Relaxed structures from a DFT study of perovskite CaTiO3 with 1 La for Ca and 1 Li for Ca in 8 formula units; lowest arrangement found, stress-free

They can include metastable forms, forms that only their symmetry keeps from distorting, and reference structures, such as a clean host or a free molecule. Many lattices were held, and may come from another functional. Learned potentials proposed many of the starting structures, and made any amorphous part.

A crystal, started in the perovskite structure (6 Ca, 1 La, 1 Li, 24 O and 8 Ti atoms), loosely relaxed in PBEsol with the lattice free:
40
Lattice="7.6118 0.0654 -0.0012 0.0655 7.6776 -0.0012 -0.0012 -0.0012 7.5988" pbc="T T T"
Ca 0.165 0.046 0.029
La 3.895 0.109 0.017
O 6.014 1.604 0.015
O 1.504 2.107 0.01
Li 7.334 3.33 0.028
Ca 4.029 4.002 0.02
O 2.301 5.615 0.016
O 5.558 6.066 0.019
O 3.846 2.249 1.54
O 6.116 3.881 1.57
O 2.213 0.06 1.697
O 0.1 6.174 1.731
Ti 1.893 5.694 1.912
Ti 5.829 5.663 1.918
Ti 1.891 1.918 1.953
Ti 5.7 1.908 1.966
O 5.417 0.084 2.24
O 1.707 3.878 2.243
O 3.936 5.509 2.164
O 0.029 1.649 2.29
O 2.34 1.778 3.809
O 5.477 2.411 3.815
Ca 7.545 3.646 3.817
Ca 3.62 3.804 3.825
O 6.172 5.537 3.819
O 1.843 6.1 3.816
Ca 3.726 7.482 3.822
Ca 7.542 7.546 3.819
O 0.028 1.652 5.332
O 5.417 0.085 5.396
O 1.708 3.88 5.381
O 3.938 5.51 5.473
Ti 1.871 1.937 5.741
Ti 5.701 1.908 5.675
Ti 1.894 5.702 5.728
Ti 5.831 5.663 5.721
O 2.218 0.063 5.927
O 0.102 6.178 5.909
O 3.847 2.256 6.082
O 6.12 3.881 6.066

A crystal, started in the perovskite structure (Ca6LaLiTi8O24), loosely relaxed in PBEsol with the lattice free:
{"group": "Pm", "cell": {"a": 7.598, "b": 7.608, "c": 7.685, "beta": 90.93}, "sites": [["Ca", "1a", 0.0289, 0, 0.4856], ["Ca", "1a", 0.5175, 0, 0.4821], ["Ca", "1a", 0.5224, 0, 0.9726], ["Ca", "1b", 0.4827, 0.5, 0.5191], ["Ca", "1b", 0.9796, 0.5, 0.5162], ["Ca", "1b", 0.9863, 0.5, 0.0279], ["La", "1b", 0.4834, 0.5, 0.9999], ["Li", "1a", 0.962, 0, 0.0598], ["O", "1a", 0.1929, 0, 0.2066], ["O", "1a", 0.2791, 0, 0.775], ["O", "1a", 0.7173, 0, 0.7067], ["O", "1a", 0.7879, 0, 0.2921], ["O", "1b", 0.2369, 0.5, 0.6932], ["O", "1b", 0.3026, 0.5, 0.2673], ["O", "1b", 0.7253, 0.5, 0.1953], ["O", "1b", 0.7899, 0.5, 0.7818], ["O", "2c", 0.0027, 0.2286, 0.6837], ["O", "2c", 0.0028, 0.2949, 0.2798], ["O", "2c", 0.219, 0.2987, 0.9861], ["O", "2c", 0.2925, 0.2078, 0.4844], ["O", "2c", 0.5036, 0.2084, 0.1953], ["O", "2c", 0.5048, 0.2767, 0.7771], ["O", "2c", 0.7089, 0.2919, 0.4886], ["O", "2c", 0.796, 0.2061, 0.9915], ["Ti", "2c", 0.2435, 0.2465, 0.7507], ["Ti", "2c", 0.2479, 0.2443, 0.2489], ["Ti", "2c", 0.7489, 0.2498, 0.257], ["Ti", "2c", 0.7622, 0.2439, 0.7566]]}

A crystal, started in the perovskite structure (Ca6LaLiTi8O24), relaxed in PBEsol with the lattice free:
{"group": "Pm", "cell": {"a": 7.606, "b": 7.601, "c": 7.674, "beta": 91.16}, "sites": [["Ca", "1a", 0.4763, 0, 0.0126], ["Ca", "1a", 0.9778, 0, 0.5212], ["Ca", "1a", 0.9837, 0, 0.0201], ["Ca", "1b", 0.0308, 0.5, 0.4891], ["Ca", "1b", 0.5185, 0.5, 0.4698], ["Ca", "1b", 0.5218, 0.5, 0.9809], ["La", "1b", 0.0149, 0.5, 0.9781], ["Li", "1a", 0.5398, 0, 0.4373], ["O", "1a", 0.2137, 0, 0.7193], ["O", "1a", 0.3125, 0, 0.2881], ["O", "1a", 0.7129, 0, 0.2109], ["O", "1a", 0.7933, 0, 0.783], ["O", "1b", 0.2026, 0.5, 0.2302], ["O", "1b", 0.273, 0.5, 0.8031], ["O", "1b", 0.7038, 0.5, 0.7257], ["O", "1b", 0.7874, 0.5, 0.2994], ["O", "2c", 0.2074, 0.2117, 0.0112], ["O", "2c", 0.2847, 0.2977, 0.5076], ["O", "2c", 0.4976, 0.2213, 0.8073], ["O", "2c", 0.4999, 0.2973, 0.2171], ["O", "2c", 0.7024, 0.207, 0.5026], ["O", "2c", 0.787, 0.2831, 0.0068], ["O", "2c", 0.9953, 0.2884, 0.716], ["O", "2c", 0.9995, 0.2056, 0.2958], ["Ti", "2c", 0.2576, 0.2446, 0.251], ["Ti", "2c", 0.2592, 0.2456, 0.7398], ["Ti", "2c", 0.7416, 0.2445, 0.7384], ["Ti", "2c", 0.755, 0.2496, 0.2484]]}

A crystal, started in the perovskite structure (Ca6LaLiTi8O24), relaxed in r2SCAN+rVV10 with the lattice free:
{"group": "Pm", "cell": {"a": 7.618, "b": 7.616, "c": 7.675, "beta": 91.01}, "sites": [["Ca", "1a", 0.4781, 0, 0.0121], ["Ca", "1a", 0.9794, 0, 0.5202], ["Ca", "1a", 0.9842, 0, 0.0186], ["Ca", "1b", 0.0297, 0.5, 0.4897], ["Ca", "1b", 0.5176, 0.5, 0.4711], ["Ca", "1b", 0.5207, 0.5, 0.9817], ["La", "1b", 0.0138, 0.5, 0.9801], ["Li", "1a", 0.5388, 0, 0.4401], ["O", "1a", 0.2146, 0, 0.7194], ["O", "1a", 0.3119, 0, 0.2898], ["O", "1a", 0.714, 0, 0.2116], ["O", "1a", 0.7915, 0, 0.7827], ["O", "1b", 0.2051, 0.5, 0.2305], ["O", "1b", 0.2724, 0.5, 0.8019], ["O", "1b", 0.7051, 0.5, 0.7251], ["O", "1b", 0.7869, 0.5, 0.298], ["O", "2c", 0.2089, 0.2112, 0.0112], ["O", "2c", 0.2846, 0.2969, 0.5076], ["O", "2c", 0.4977, 0.2219, 0.806], ["O", "2c", 0.5001, 0.2961, 0.2168], ["O", "2c", 0.7019, 0.2071, 0.5023], ["O", "2c", 0.786, 0.282, 0.0066], ["O", "2c", 0.9951, 0.2866, 0.7156], ["O", "2c", 0.9997, 0.2071, 0.2948], ["Ti", "2c", 0.2577, 0.2441, 0.2517], ["Ti", "2c", 0.2595, 0.2452, 0.7402], ["Ti", "2c", 0.7416, 0.2443, 0.7385], ["Ti", "2c", 0.754, 0.2491, 0.249]]}

A crystal, started in the perovskite structure (Ca6LaLiTi8O24), relaxed in LDA with the lattice free:
{"group": "Pm", "cell": {"a": 7.534, "b": 7.534, "c": 7.586, "beta": 91.18}, "sites": [["Ca", "1a", 0.4733, 0, 0.0142], ["Ca", "1a", 0.9752, 0, 0.5222], ["Ca", "1a", 0.9819, 0, 0.0233], ["Ca", "1b", 0.0319, 0.5, 0.4891], ["Ca", "1b", 0.5187, 0.5, 0.4694], ["Ca", "1b", 0.522, 0.5, 0.9804], ["La", "1b", 0.0142, 0.5, 0.9787], ["Li", "1a", 0.5399, 0, 0.4388], ["O", "1a", 0.2137, 0, 0.7163], ["O", "1a", 0.3158, 0, 0.2892], ["O", "1a", 0.713, 0, 0.2094], ["O", "1a", 0.7958, 0, 0.7825], ["O", "1b", 0.2036, 0.5, 0.2297], ["O", "1b", 0.274, 0.5, 0.8037], ["O", "1b", 0.7036, 0.5, 0.7249], ["O", "1b", 0.7894, 0.5, 0.2988], ["O", "2c", 0.0008, 0.2046, 0.2957], ["O", "2c", 0.2074, 0.2099, 0.01], ["O", "2c", 0.2861, 0.2996, 0.5068], ["O", "2c", 0.4981, 0.2205, 0.8085], ["O", "2c", 0.5009, 0.2984, 0.2156], ["O", "2c", 0.7016, 0.2058, 0.5015], ["O", "2c", 0.7876, 0.2823, 0.0052], ["O", "2c", 0.996, 0.289, 0.7142], ["Ti", "2c", 0.256, 0.2441, 0.253], ["Ti", "2c", 0.2578, 0.2453, 0.741], ["Ti", "2c", 0.7409, 0.2443, 0.7403], ["Ti", "2c", 0.7525, 0.2495, 0.2494]]}
